Computed values

| formula | case | functional | remark | initial-state O 1s core-level binding energy shift relative to the O average in the defect-free film [eV] |
|---|---|---|---|---|
| a-InGaZnO (In:Ga:Zn = 2:1:1) | O atom (neighbours Ga at 1.88 Å (which has 5 O), Zn at 1.95 Å (5 O), In at 2.06 Å (5 O)), defect-free, melt-quenched sample 2 | DFT (r2SCAN) | not checked against measurements; a learned potential made the glass | -0.54 |